According to r2SCAN+rVV10, averaged at 300 K, Ti(IO<sub>3</sub>)<sub>4</sub> (titanium(IV) iodate) (space group #2) has a mean hole mass of 3.16 mₑ. According to revTPSS, Ir14Zn14B (space group P3) has a formation energy of -0.12 eV per atom. At the r²SCAN level, the (11-20) surface of Mo2Se3S (space group R3m) shows a surface energy of 1.24 J/m². At the r2SCAN+D4 level, the (100) surface of BiCu2AsS4 (space group Pmn21) shows a surface energy of 0.40 J/m². According to r2SCAN+rVV10, the (1-10) surface of Pb6Y2HfSn2Te13 (space group P-1) has a surface energy of 0.36 J/m². According to r²SCAN, TiVGaC (space group #186) has a density of 5.96 g/cm³, an energy above competing phases of -1 meV/atom, a cohesive energy of 5.67 eV/atom and a states at Fermi level of 0.37 per eV per atom. According to r²SCAN, CsAu<sub>4</sub>Sb<sub>12</sub> (space group #204) has a volume of 28.5 Å³ per atom. According to r²SCAN, Hf<sub>5</sub>BN<sub>3</sub> (space group #156) has a volume of 13.4 Å³ per atom. According to PBEsol, Cu<sub>2</sub>NiAl (space group #139) has a magnetic moment of 0.00 μB per atom. According to r2SCAN0, Mg7Cd(TeO4)(SO4)7 (space group P1) has a magnetic moment of 0.00 μB per atom. According to HSE06, BaB2C5H2 (space group C2/m) has a theoretical band gap of 0.00 eV. At the r²SCAN level, BeAl2SnN4 (space group Cm) shows a volume of 10.7 Å³ per atom. At the r2SCAN+rVV10 level, RbIn<sub>3</sub>Mo<sub>12</sub>Te<sub>5</sub>S<sub>7</sub> (space group #6) shows a density of 6.27 g/cm³, an energy above competing phases of 52 meV/atom and a cohesive energy of 4.64 eV/atom. At the r²SCAN level, Cu<sub>16</sub>Be<sub>16</sub>H (space group #139) (without spin polarization) shows a volume of 9.4 Å³ per atom. At the r2SCAN+rVV10 level, LiHTeO<sub>4</sub> (space group #7) shows a magnetic moment of 0.00 μB per atom. At the r²SCAN level, the NaLi<sub>4</sub>Mg<sub>4</sub>Zn<sub>5</sub>BeAl<sub>5</sub>Te<sub>20</sub>(312) surface (space group #1) shows a surface energy of 0.40 J/m².